First-principles data

## rutile TiO₂/SnO₂ (101) superlattice, 3/1 cation-layer stacking, stress-free
r2SCAN+rVV10 results
remark: not checked against measurements; the rutile cell can't hold a distortion that may lower it
energy relative to 0.75 rutile TiO2 + 0.25 rutile SnO2: 55.5 meV per formula unit